Calculated properties

crystal, symmetry, method, lowest optical-branch frequency at the BZ center (negative for an imaginary mode) [cm^-1]
Sb2SnSe5, P1, SevenNet-l3i5+D3(BJ) (machine-learned potential), 20.18